DFT results

Within DFT-PBEsol, Mn<sub>4</sub>Fe<sub>2</sub>AlGa in Pmmm (superlattice with a 1 + 1 repeat) is found to have a density of 7.680 g/cm³, a mean distance to the nearest neighbour of 2.473 Å, a lattice constant a of 3.107 Å, a lattice constant b of 3.860 Å, a lattice constant c of 7.719 Å and a mean distance from Ga to its 12 nearest neighbours of 2.561 Å.
Within DFT-r2SCAN, Ta<sub>4</sub>ReWMnCr in Pm (superlattice with a 2 + 2 repeat) is found to have a mean distance from Mn to its 8 nearest neighbours of 2.687 Å and a mean distance from Cr to its 8 nearest neighbours of 2.699 Å.
Within HISS, Ca<sub>2</sub>Pd<sub>4</sub>SnGeSi<sub>2</sub> in P4mm (superlattice with a 1 + 1 repeat) is found to have a volume of 19 Å³ per atom.
Within PET-MAD-S 1.6 (machine-learned potential), MgHf<sub>2</sub> in R-3m is found to have a volume of 23 Å³ per atom.
Within DFT-HSE06, LiSmTe2 in R-3m is found to have a magnetic moment of 1.3 μB per atom.
CdI2-type platinum(IV) oxide was studied in EV93, where its hole mass (harmonic mean over directions) equals 2.454 m_e.
Within DFT-PBEsol, lead zirconium oxide in Amm2 is found to have a hole mass (harmonic mean over directions) of 0.563 m_e.
Within DFT-r2SCAN, SrCaAg<sub>2</sub>AsP in P-3m1 (superlattice with a 2 + 2 repeat) is found to have a formation energy of -0.9 eV per atom.
Within DFT-PBEsol, Co2Ir2Rh in P4/n (2 + 2 superlattice) is found to have a formation energy of 0.1 eV per atom.
Cd<sub>2</sub>Hg<sub>2</sub>SeTe<sub>3</sub> in P3m1 (superlattice with a 2 + 2 repeat) was studied in Stillinger-Weber (force field), where its bulk modulus equals 45 GPa.
Within DFT-r2SCAN, hcp nickel in P6<sub>3</sub>/mmc is found to have a magnetic moment of 0.7 μB per atom. As measured, Ni (fcc, Fm-3m) has a saturation moment per atom of 0.6 μB.
Ba<sub>2</sub>AgIrS<sub>4</sub> in C2/m (superlattice with a 1 + 1 repeat) was studied in DFT-PBEsol, where its formation energy equals -1.1 eV per atom.